DFT results

formula & system & functional & remark & bond dissociation energy at 0 K [eV] \\
\hline
the gas-phase dissociation SnCl4(thf) → SnCl4 + THF & thf: tetrahydrofuran & r²SCAN-D4//ωB97X-D3(BJ) & not checked against measurements & 0.56 \\
gas-phase dissociation GeH3Me → GeH3 + CH3 & - & PBE0-D3(BJ)//ωB97X-D3(BJ) & not checked against measurements & 3.24 \\
gas-phase dissociation ZrMeCl2 → ZrMeCl + Cl & - & r²SCAN-D4//ωB97X-D3(BJ) & not checked against measurements; a ground state's spin is unsure & 5.37 \\
the gas-phase dissociation Sn(NMe2)3 → Sn(NMe2)2 + NMe2 & - & B2GP-PLYP-D3(BJ)//ωB97X-D3(BJ) & not checked against measurements & 0.78 \\
dissociation of BH$_{2}$(NH$_{3}$) into BH(NH$_{3}$) and H in the gas phase & - & ωB97M-V//ωB97X-D3(BJ) & not checked against measurements; a ground state's spin is unsure & 4.08 \\
the gas-phase dissociation Ge(NH2)2 → Ge(NH2) + NH2 & - & r²SCAN-D4//ωB97X-D3(BJ) & not checked against measurements & 3.44 \\
unimolecular gas-phase decomposition of AlBr$_{3}$(C$_{2}$H$_{4}$) to AlBr$_{3}$ + C$_{2}$H$_{4}$ & - & CCSD(T)//ωB97X-D3(BJ) & not checked against measurements & 0.47 \\
gas-phase dissociation Zn(NEt2)2 → Zn(NEt2) + NEt2 & - & PBE0-D3(BJ)//ωB97X-D3(BJ) & not checked against measurements & 3.00 \\
the gas-phase dissociation WHCl2 → WHCl + Cl & - & r²SCAN-D4//ωB97X-D3(BJ) & not checked against measurements & 4.55 \\
the gas-phase dissociation Ru(dmbd)(CO)3 → Ru(CO)3 + dmbd & dmbd: 2,3-dimethylbutadiene & B2GP-PLYP-D3(BJ)//ωB97X-D3(BJ) & not checked against measurements & 3.06 \\
dissociation of gaseous Cu(O$_{2}$CH) into Cu and O$_{2}$CH & - & r²SCAN-D4//ωB97X-D3(BJ) & not checked against measurements & 3.32 \\
dissociation of gaseous Ti(SH) into Ti and SH & - & PBE0-D3(BJ)//ωB97X-D3(BJ) & not checked against measurements; a ground state's spin is unsure & 3.50 \\
the gas-phase dissociation Te(SiMe3) → Te + SiMe3 & - & B2GP-PLYP-D3(BJ)//ωB97X-D3(BJ) & not checked against measurements & 2.91 \\
dissociation of WHF$_{4}$ into WF$_{4}$ and H in the gas phase & - & ωB97M-V//ωB97X-D3(BJ) & not checked against measurements & 2.28 \\
dissociation of GaCl$_{2}$Br into GaClBr and Cl in the gas phase & - & PBE0-D3(BJ)//ωB97X-D3(BJ) & not checked against measurements & 4.01 \\
unimolecular gas-phase decomposition of TaO(OH) to TaO + OH & - & CCSD(T)//ωB97X-D3(BJ) & not checked against measurements & 4.98 \\